Computed values

According to r2SCAN+rVV10, a 3-atom Rh cluster on bare TiC(100) (lowest heaped or upright form) has a d$_{min}$(Rh-Rh) in the cluster of 2.44 Å, a distance to the nearest surface C atom of 1.99 Å, a cluster charge by Bader (QTAIM) partitioning of -0.16 e, a cluster-projected net spin moment, Hirshfeld scheme of 2.2 μ_B and an adhesion energy relative to the free cluster frozen in its supported geometry (positive = bound) of 7.33 eV.
According to r2SCAN+rVV10, Rh_5 on O-terminated TiN(111), O filling every site of the next N layer (most stable of the structures adsorbed flat) (remark: an idealized termination) has a d$_{min}$(Rh-Rh) in the cluster of 2.37 Å, a distance to the nearest surface O atom of 2.04 Å, a cluster charge by Bader (QTAIM) partitioning of 1.39 e, a cluster-projected net spin moment, Hirshfeld scheme of 6.4 μ_B and an adhesion energy relative to the free cluster frozen in its supported geometry (positive = bound) of 4.16 eV.
At the r2SCAN+rVV10 level, a cluster of 6 Rh atoms on the clean β-Si$_3$N$_4$(0001) surface (most stable of the structures adsorbed flat) (remark: the program warned about an electronic state; the surface is metastable, as it has a lower form) shows a d$_{min}$(Rh-Rh) in the cluster of 2.58 Å, a distance to the nearest surface N atom of 1.96 Å, a cluster charge by Bader (QTAIM) partitioning of -0.28 e, a cluster-projected net spin moment, Hirshfeld scheme of 1.6 μ_B and an adhesion energy relative to the free cluster frozen in its supported geometry (positive = bound) of 20.75 eV.
According to r2SCAN+rVV10, the clean InP(110) surface with an adsorbed Rh_2 cluster (lowest-energy configuration found, surface reaction allowed) (remark: an atom lies within the surface; it reacts with the surface, and a lower structure may well be missing) has a d$_{min}$(Rh-Rh) in the cluster of 2.74 Å, a distance to the nearest surface P atom of 2.22 Å, a cluster charge by Bader (QTAIM) partitioning of -0.61 e, a cluster-projected net spin moment, Hirshfeld scheme of 0.0 μ_B and an adhesion energy relative to the free cluster frozen in its supported geometry (positive = bound) of 9.08 eV.